Computed values

We ran GGA-PBEsol on a (10-10)-oriented CoSe surface (P6_3/mmc, #194) (6.2 Å film) and found that its density of states within about 0.2 eV of the Fermi energy is 1.003 states/eV per atom.
When an erbium dopant on a titanium site (Er_Ti) in TiO2 (Imma, #74) (under +3% of biaxial strain in the (100) plane, 1 in 10) is calculated with PBE0+D3(BJ), the computed gap between the highest occupied and lowest unoccupied levels is 1.615 eV, the M_tot per cell is 4 μ_B and the maximum spin magnetic moment on a single atom is 3.358 μ_B.
When a neutral tungsten-on-molybdenum antisite defect (W_Mo) in WMo (Imma, #74) (36-atom cell, W-rich) is calculated with GGA-PBE, the ΔEf is 0.01 eV.
We ran HSE on Pb2ZrTiO6 (P4mm, #99) and found that its computed widest band gap in the vicinity of the Fermi level is 3.560 eV and its computed gap between the highest occupied and lowest unoccupied levels is 3.560 eV.
When a (010)-oriented CoFe surface (Cmmm, #65) (11.9 Å film) is calculated with GGA-PBEsol, the work function Φ is 5.06 eV.
When a neutral N vacancy in rock-salt ScN (Fm-3m) (32-atom cell, Sc-rich) is calculated with GGA-PBE, the ΔEf is -0.54 eV.
We ran MS2 on a neutral tungsten vacancy defect (Vac_W) in W2MoSi6 (C222, #21) (36-atom cell, from the pure elements) (remark: doubtful: it includes the strain energy of another functional's geometry) and found that its ΔEf is 2.44 eV.
We ran HSE06@PBE on Li2ZrWO6 (R3) and found that its computed widest band gap in the vicinity of the Fermi level is 4.966 eV and its computed gap between the highest occupied and lowest unoccupied levels is 4.966 eV.
We ran r²SCAN on the neutral fluorine interstitial (F_i) in lonsdaleite (C) (72-atom cell) and found that its max. displacement of host atoms is 0.531 Å.
When a neutral S vacancy (site 1 of 2) in Nb2S2SeTe (P3m1) (24-atom cell) is calculated with PBE+D3(BJ) (remark: doubtful), the density of states within about 0.4 eV of the Fermi energy is 0.702 states/eV per atom.
We ran GGA-PBEsol on a (110)-oriented rocksalt ZrN surface (16.3 Å film) and found that its density of states within about 0.2 eV of the Fermi energy is 0.400 states/eV per atom.
We ran GGA-PBEsol on Mg3Zn5O8 (P3m1, #156) and found that its cell parameter a is 3.259 Å and its c-axis lattice parameter is 20.63 Å.